First-principles data

Formula  Space group  Case  Functional  Hole effective mass (harmonic mean over directions) [m_0]
theta-Al2O3  C2/m  applied [010]–[100] shear of +4.5%  DFT-PBEsol  4.029